DFT-PBE gives Y2In2Al3GaO12 (R3) (remark: doubtful: it includes the strain energy of another functional's geometry) a ΔH_mix relative to YInGa2O6 (R3) and YInAl2O6 (R3) of -0.113 meV/atom.

DFT-r2SCAN gives Y2In2AlGa3O12 (R3) (remark: doubtful: it includes the strain energy of another functional's geometry) a ΔH_mix relative to YInGa2O6 (R3) and YInAl2O6 (R3) of -0.600 meV/atom.